Computed values

When Pt<sub>4</sub>Cu<sub>5</sub>Al(001) (P-1, triclinic) (slab thickness = 11.5 Å) is calculated with BEEF-vdW, the density of states within about 0.2 eV of the Fermi energy is 0.371 states/eV per atom. We ran HSE06 hybrid DFT on Ta5Co (Cmmm) and found that its density of states within about 0.2 eV of the Fermi energy is 0.707 states/eV per atom. We ran r2SCAN meta-GGA on a (100) film of CaZnAl (film thickness ~9 Å, plane indexed on the ordered lattice, Mg replacing the outermost Al atoms) (remark: doubtful) and found that its density of states within about 0.2 eV of the Fermi energy is 0.618 states/eV per atom. When a (10-10) film of Ti<sub>2</sub>NiAl<sub>3</sub> (film thickness ~9 Å, plane indexed on the ordered lattice, Pt replacing the outermost Al atoms) is calculated with WC, the density of states within about 0.2 eV of the Fermi energy is 0.971 states/eV per atom, the spin polarisation in the vicinity of the Fermi level is -10.48 % and the highest spin magnetic moment among all atomic sites is 0.433 μ_B. We ran HSE06 hybrid DFT on the (110) surface of SrPtIn4 (Cmcm) (13.2 Å film) and found that its density of states within about 0.2 eV of the Fermi energy is 0.354 states/eV per atom. When TiV<sub>2</sub>C<sub>2</sub>(11-20) (R-3m, rhombohedral) (slab thickness = 7.3 Å) is calculated with HSE03, the density of states within about 0.2 eV of the Fermi energy is 0.406 states/eV per atom. When ZrInSn(001) (Cmcm, orthorhombic) (slab thickness = 10.4 Å) is calculated with r2SCAN meta-GGA (remark: doubtful), the density of states within about 0.2 eV of the Fermi energy is 0.434 states/eV per atom. We ran mBEEF on the (110) surface of Ba5AuAg4 (P4/mmm) (11.3 Å film) and found that its density of states within about 0.2 eV of the Fermi energy is 1.008 states/eV per atom. When NiAg<sub>8</sub>(110) (I4/mmm, tetragonal) (slab thickness = 12.0 Å) is calculated with GGA-PBEsol, the density of states within about 0.2 eV of the Fermi energy is 0.322 states/eV per atom. When InSnSb(11-20) (P6<sub>3</sub>mc, hexagonal) (slab thickness = 6.4 Å) is calculated with SOGGA, the density of states within about 0.2 eV of the Fermi energy is 0.179 states/eV per atom. When the (001) surface of MgIn2 (C2/c) (13.7 Å film) is calculated with r2SCAN+D3(BJ), the density of states within about 0.2 eV of the Fermi energy is 0.407 states/eV per atom. We ran r2SCAN+D3(BJ)-ATM+SOC on the (100) surface of V5Ge (Cmmm) (10.3 Å film) and found that its density of states within about 0.2 eV of the Fermi energy is 0.982 states/eV per atom.